| crystal | case | method | remark | decadic logarithm of the reaction rate constant in cm³ per molecule per second at 100 °C in the high-pressure limit | decadic logarithm of the reaction rate constant in cm³ per molecule per second at 200 °C in the high-pressure limit | decadic logarithm of the reaction rate constant in cm³ per molecule per second at 300 °C in the high-pressure limit | decadic logarithm of the reaction rate constant in cm³ per molecule per second at 400 °C in the high-pressure limit |
|---|---|---|---|---|---|---|---|
| gas-phase ligand-exchange reaction CuI + SiH2Cl2 → CuCl + SiH2ClI | - | transition-state theory with Eckart tunneling on PBE0-D3(BJ)//ωB97X-D3(BJ) | not checked against measurements | -17.4 | -15.7 | -14.8 | -14.5 |
| gas-phase reaction SiCl(CH3)3 + cyclo[NHSiH2NHSiH2] → Si(CH3)3(NHSiH2NHSiH2Cl) | second reactant: a molecular model of a silazane ring of two Si; surface modeled: silicon nitride | transition-state theory with Eckart tunneling on PW6B95-D3(BJ)//ωB97X-D3(BJ) | not checked against measurements; a structure keeps a stray imaginary mode | -27.7 | -25.2 | -23.5 | -22.3 |
| gas-phase insertion SiH(N(CH3)2)3 + SiH2 → CH3N(CH3)Si(N(CH3)2)(SiH3)N(CH3)CH3 | - | transition-state theory with Eckart tunneling on ωB97M-V//ωB97X-D3(BJ) | this method missed its lab check on rates; in ωB97M-V at 300 °C it's limited by collisions, so only an upper bound; overstated, as the saddle lies below the reactants; may be far slower at low pressure | -9.4 | -9.3 | -9.3 | -9.5 |
| gas-phase silylation Ru(C2H5)Cp(CO)2 + SiHCl3 → Ru(SiCl3)Cp(CO)2 + C2H6 | - | transition-state theory with Eckart tunneling on PBE0-D3(BJ)//ωB97X-D3(BJ) | not checked against measurements; part of the path wasn't followed, so the barrier may be higher | -35.3 | -31.1 | -28.3 | -26.3 |
| gas-phase reaction HN(CH3)2 + cyclo[OSiH2OSiH2] → CH3N(CH3)SiH2OSiH2OH | second reactant: a molecular model of a siloxane ring of two Si; surface modeled: silica | transition-state theory with Eckart tunneling on PW6B95-D3(BJ)//ωB97X-D3(BJ) | not checked against measurements; overstated, as the saddle lies below the reactants | -16.2 | -15.8 | -15.5 | -15.3 |
| gas-phase proton-transfer reaction MoF6 + CH3OH → Mo(CH3O)F5 + HF | - | transition-state theory with Eckart tunneling on PBE0-D3(BJ)//ωB97X-D3(BJ) | the same calculation in ωB97M-V missed its lab check on rates | -20.5 | -19.1 | -18.2 | -17.6 |
| abstraction ZnCl2(g) + CH3(g) → ZnCl(g) + CH3Cl(g) | - | transition-state theory with Eckart tunneling on r2SCAN-D4//ωB97X-D3(BJ) | - | -23.4 | -20.8 | -19.2 | -18.0 |
| gas-phase protolysis Si(CH3)3(N(CH3)2) + HI → SiI(CH3)2(N(CH3)2) + CH4 | - | transition-state theory with Eckart tunneling on r2SCAN-D4//ωB97X-D3(BJ) | the same calculation in ωB97M-V missed its lab check on rates | -27.0 | -24.3 | -22.5 | -21.2 |